DFT results

Calculations on W3Rh5 (Amm2) (at 6 GPa) with DFT (LDA) yield a D(E) averaged from about 0.2 eV below to about 0.2 eV above E_F of 0.782 states/eV per atom.